Compound  Space group  Case  Theory  Remark  Result
calcium ferrate(VI) (CaFeO₄)  I4₁/a, #88  -  DFT-PBEsol  doubtful: two programs disagree under PBEsol  formation energy -1.74 eV per atom
Ni3Zn  Pm-3m  on the lattice of Ni3Al  DFT-PBEsol  -  net magnetic moment 0.31 μB per atom